First-principles data

reaction CH₂CHCCH* + O* → CHCHCCH* + OH* on the Ir(211) surface; optB88-vdW//rev-vdW-DF2 (remark: the same calculation in rev-vdW-DF2 missed its lab check); activation barrier with respect to the separately adsorbed reactants: 1.52 eV
4H-silicon carbide (P6₃mc), F–F defect pair (Fᵢ–F_C), in its lowest form at each charge; r2SCAN (remark: not checked against measurements); min eig(Pij), elastic dipole tensor, q = +2, EF − E_VBM = 0 (positive for expansion): 5.9 eV; intermediate principal component of the defect elastic dipole in charge state +2, Fermi energy at the valence-band maximum, positive for a defect that expands the host: 11.1 eV; maximum principal elastic dipole, charge +2, EF − E_VBM = 0 (positive for expansion): 27.5 eV
TiN (100), bare, reaction [C2H3O2]* + MoOCl4 → Cl* + [C2H3O2]MoOCl3* at a full inhibitor layer of acetic acid (bound by AcOH → C2H3O2* + ½ H2; 5.6 per nm²), 1.78 nm² cell; r2SCAN+rVV10 (remark: not checked against measurements; an unconfirmed saddle); transition-state level, with the zero of energy at the separated reactants: -0.05 eV
V_O with added N near the a-HfO₂/a-InGaZn₄O₇ interface, 2.7 Å into the amorphous InGaZn4O7 from interface 1; r2SCAN (remark: one site in one model; a metastable level in HSE06; the glass itself may hold the carrier; includes a wider rearrangement of the stack; the same calculation in HSE06 missed its lab check); defect level (+2/+1) above EV of a-InGaZn₄O₇: 1.11 eV
gaseous VO2Cl, name: chlorodioxovanadium; ωB97M-V//ωB97X-D3(BJ) (remark: not checked against measurements); adiabatic electron affinity EA_ad: 3.20 eV
regular Si-Si bond with added H and OH near the interface of nitrided SiO2 on Si(001), 1.2 Å into the Si from interface 1; r2SCAN (remark: one site in one model; shallow levels aren't counted; a lower structure may be missing); stable charge state throughout the Si band gap: 0.00 e
the gas-phase dissociative ionization e⁻ + AlMe(SiH3) → Al(SiH3) + CH3⁺ + 2 e⁻; CCSD(T)//ωB97X-D3(BJ) (remark: not checked against measurements); minimum energy thermochemically required for the reaction at 0 K: 11.82 eV
AlN (wurtzite), Ca content 8.33% and Hf content 8.33% of cation sites, (0001) film at +2% biaxial strain, one quasi-random Al40Ca4Hf4N48 cell, single domain; r2SCAN+rVV10; clamped-ion contribution to the piezoelectric constant e33: -0.35 C m⁻²; piezoelectric tensor component e33, internal-displacement contribution: 2.59 C m⁻²; clamped-ion component C33 of the elastic tensor: 391 GPa
the reaction CH2OH* → CHOH* + H* on Al/Rh-terminated RhAl(110); rev-vdW-DF2; stretched C-H bond length in the TS geometry (bond breaking): 1.63 angstrom; imaginary frequency of the transition state (magnitude, rigid slab): 759 cm⁻¹; net Bader charge on the adsorbate in the activated complex: -0.51 e; zero-point energy correction to the forward activation energy: -0.15 eV
CH3NC(CH3)NCH2 adsorbed on Al-terminated θ-CuAl2(001); detailed balance with unit sticking on rev-vdW-DF2 (remark: this method missed its lab check on binding energies); log10(kd/s⁻¹) for desorption at 200 °C: -17.0; log10(kd/s⁻¹) for desorption at 300 °C: -10.8; log10(kd/s⁻¹) for desorption at 400 °C: -6.4
Sn(NMe2)4 adsorbed on amorphous SiO2 with 4.1 OH per nm², coverage 0.69 per nm², intact; r2SCAN+rVV10 (remark: one small patch, and a learned potential made the glass; the surface is metastable, as it has a lower form; at best metastable, as a reacted form is lower in r2SCAN+rVV10); shortest hydrogen bond donated by surface O-H groups, H···N distance: 1.43 angstrom; largest-magnitude change in Sn-N bond length on adsorption (signed): 0.070 angstrom; largest-magnitude change in C-N bond length on adsorption (signed): 0.023 angstrom
Si (Fd-3m), interstitial C at the Frank partial of interstitial type, Burgers vector 1/3⟨111⟩, line along ⟨110⟩, fault plane (111), core structure: 5/7 ring, with every atom fourfold, one defect per 15.4 Å of line; r2SCAN; nearest-neighbour distance of C in the bulk, charge state 0: 1.73 angstrom; Löwdin partial charge of C in the bulk for the 0 charge state: -1.02 e; ΔV_rel (bulk, q = 0): 7.9 Å3
cubic boron arsenide, Cr interstitial (Crᵢ), neutral; HSE06 (remark: from a small supercell, whose images affect the defect strongly); onsite force constant Φii of the chromium atom along any direction: 19.7 eV/Å²
AlN(0001), with NH2 on three in four of the top Al atoms and NH3 on the rest, after replacing 6.0 NH2 per nm² by F, removal of one surface atom as AlF3(g), 1.00 nm² cell; rev-vdW-DF2//r2SCAN+rVV10 (remark: not checked against measurements; an upper bound; the polar slab has an unscreened field); ΔE_rem (minimum over sites found, any ligands supplied by the surface): 7.95 eV
SiCl₂F(ads) → SiCl₂(ads) + F(ads) on Si-terminated Mo₅Si₃(110); r2SCAN+rVV10//rev-vdW-DF2 (remark: the same calculation in rev-vdW-DF2 missed its lab check); activation energy from the adsorbed reactant: 0.60 eV
PZT 50/50 (Pb₂ZrTiO₆) (R3m), substitutional C on the Ti site (CTi); DD-RSH-CAM (remark: this charge state isn't settled); dNN(C–O) at q = +2: 1.25 angstrom; Δr(C) from the lattice site, q = +2: 1.21 angstrom; dNN(C–O) at q = 0: 1.27 angstrom; Δr(C) from the lattice site, q = 0: 1.05 angstrom; dNN(C–O) at q = -2: 1.38 angstrom; Δr(C) from the lattice site, q = -2: 1.45 angstrom
W in place of one Co atom 0.2 Å below the Al/Co-terminated CoAl(110) surface; r2SCAN+rVV10 on rescaled rev-vdW-DF2 geometries (remark: the same calculation in rev-vdW-DF2 missed its lab check on pure metals; the slab may have a lower magnetic state); incorporation energy of W in place of Co with respect to crystalline W and ferromagnetic crystalline Co: 2.12 eV; energy change on moving the impurity to this site from an equivalent site 4.1 Å below the surface: -1.15 eV
Ta(NH)F5 adsorbed on N-terminated ε-TaN(10-11); r2SCAN+rVV10//rev-vdW-DF2 (remark: the same calculation in rev-vdW-DF2 missed its lab check; some starts fell apart, so it may be short-lived); formation energy relative to Ta(s), HF(g), NH₃(g) and H₂(g): -10.77 eV
gaseous In(OSiMe3), name: (trimethylsiloxo)indium; ωB97M-V//ωB97X-D3(BJ) (remark: not checked against measurements); adiabatic ionization energy: 8.50 eV
the gas-phase reaction Si(CH3)3(NHSi(CH3)3) + Si(OH)(CH3)(OSiH3)2 → Si(CH3)(OSiH3)2(OSi(CH3)3) + Si(CH3)3(NH2), second reactant: a molecular model of a silanol beside a methyl; surface modeled: a low-k organosilicate; ωB97M-V//ωB97X-D3(BJ); Eckart κ(T) for the highest transition state at T = 100 °C: 1; Eckart κ(T) for the highest transition state at T = 200 °C: 1; Eckart κ(T) for the highest transition state at T = 300 °C: 1; Eckart κ(T) for the highest transition state at T = 400 °C: 1
amorphous In-Ga-Zn-O (In:Ga:Zn = 2:2:1), O atom (bonded to 2 In and 1 Zn at 2.02 to 2.11 Å), defect-free, quenched sample 4; HSE06 on r2SCAN geometries (remark: such values missed their lab check; a learned potential made the glass); C_Q(¹⁷O): 5.49 MHz
the gas-phase dissociation CoCl2(NH3) → CoCl(NH3) + Cl; CCSD(T)//ωB97X-D3(BJ) (remark: not checked against measurements); 0 K bond dissociation energy: 3.66 eV
β-Si3N4 (P63/m), vanadium (V, which isn't a vacancy) on Si's site, charge +1; r2SCAN (remark: such values missed their lab check); initial-state N 1s BE shift vs. pristine bulk (2-atom average, 1.8 Å from defect center, 3rd highest value of 3 site types there): 1.11 eV; initial-state N 1s core-level binding energy shift relative to the pristine crystal for an atom 1.8 Å from the defect center (2nd highest value among 3 inequivalent site types at that distance): 1.23 eV; initial-state ΔEB(N 1s), defective minus perfect crystal, for a single atom 1.8 Å from the defect centre (highest signed value of 3 site types there): 1.40 eV; initial-state N 1s core-level binding energy shift relative to the pristine crystal for an atom 3.0 Å from the defect center: 0.63 eV; initial-state N 1s core-level binding energy shift relative to the pristine crystal for an atom 3.2 Å from the defect center: 0.61 eV; initial-state N 1s core-level binding energy shift relative to the pristine crystal for an atom 3.4 Å from the defect center: 0.54 eV
bare Mo(110), band of the umbrella of CH3 bonded to C (one mode per cell) at the reacting site after the step EtSH → SEt* + H* (EtSH dissociates at a bond to H), 1.1 nm² cell; rev-vdW-DF2 (remark: not checked against measurements; the product may have lower forms); absolute IR intensity A per cell (E-field perpendicular to the surface): 0.0 km/mol
amorphous Al2O3 with 7.2 OH per nm², C atom (bonded to 3 H and Si; C-Si 1.88 Å; one of 2 alike) of intact adsorbed trimethyl(pyrrolidino)silane, coverage 0.90 per nm²; HSE06 ΔSCF on r2SCAN+rVV10 geometries (remark: not checked against measurements; one small patch, and a learned potential made the glass; the surface is metastable, as it has a lower form; a bond of the surface opens); core-level C 1s binding-energy shift (relative to C bonded to 3 H and Si in gaseous SiMe3(NC4H8)): 0.56 eV
clean NiSi(010) slab (Miller indices referred to the Pnma cell with b shortest), Cl atom (bonded to Mo, and to Si of the surface) of intact adsorbed MoO2Cl2, coverage 0.89 per nm²; PBEsol ΔSCF on r2SCAN+rVV10 geometries (remark: its lab check passed, but had no case like this; the thin slab distorts; the surface is metastable, as it has a lower form); Cl 2p3/2 core-level binding energy relative to EF (calibrated against one experimental peak): 199.00 eV
AlN (wurtzite), Ca content 8.33% and Ti content 8.33% of cation sites, stress-free, one quasi-random Al40Ca4Ti4N48 cell; r2SCAN (remark: the same calculation in r2SCAN+rVV10 missed its lab check); εxx^∞ (x ⊥ c): 4.70; ε∞ parallel to c: 4.97
CHCCHCO(ads) on CoSi₂(111) with Si termination; RPBE//rev-vdW-DF2 (remark: the same calculation in rev-vdW-DF2 missed its lab check on binding energies); ΔG_ads (harmonic approximation, 200 °C, 10 Pa): -0.27 eV; ΔG_ads (harmonic approximation, 300 °C, 10 Pa): 0.06 eV; ΔG_ads (harmonic approximation, 400 °C, 10 Pa): 0.39 eV
gaseous ZnH(NEt2), name: (diethylamido)hydridozinc; ωB97M-V//ωB97X-D3(BJ) (remark: the ion is at best metastable); zinc 4s content of the orbital containing the added electron in the relaxed negative ion: 36 %; hydrogen 1s content of the orbital containing the added electron in the relaxed negative ion: 18 %; nitrogen 2p content of the orbital containing the added electron in the relaxed negative ion: 5 %; added-electron orbital character not attributable to occupied free-atom shells (geometry-optimized anion): 37 %; root-mean-square (RMS) radius of the orbital occupied by the extra electron in the geometry-optimized anion: 2.3 angstrom
the reaction SiBr2Cl2* → SiBrCl2* + Br* on Si-terminated tetragonal MoSi2(112); harmonic transition-state theory on r2SCAN+rVV10//rev-vdW-DF2 (remark: the same calculation in rev-vdW-DF2 missed its lab check on barriers); log10(kf/s⁻¹) at 200 °C: 6.8; log10(kf/s⁻¹) at 300 °C: 7.8; log10(kf/s⁻¹) at 400 °C: 8.5; log₁₀(k_−1/s⁻¹), reverse step, per site with θ = 1 for each reacting adsorbate, T = 300 °C: -6.9; log10 γ at 300 °C, γ = reaction probability per gas-surface collision: -5.1
surface reaction RuCl₂(CO)₃(ads) + AlCl₃(ads) → RuCl(CO)₃(ads) + AlCl₄(ads) on Al-terminated RuAl(100); optB88-vdW//rev-vdW-DF2 (remark: this method puts whole depositions too far uphill); energy change of the surface reaction, each species adsorbed on its own: -0.67 eV
H-occupied O vacancy in amorphous In-Zn oxide with In:Zn = 2:1, mean over sites, Fermi level at the conduction band minimum, against ½O2 and ½H2; DD-PBE0 (remark: a learned potential made the glass; not checked against measurements); E^f (q = +1): 2.69 eV